First-principles data

Within PBEsol, the (110) surface of HfTiN2 [P4/mmm] (8.7 Å film) is found to have a work function φ of 2.36 eV.